{"formula": "alpha-SnS", "sg": "Pnma", "case": "+0.8% biaxial strain in the (001) plane", "xc": "LC-ωPBE", "calculated band gap [eV]": 5.43, "expt.": "unstrained SnS (orthorhombic, Pnma): band gap 1.1 eV (approximate)"}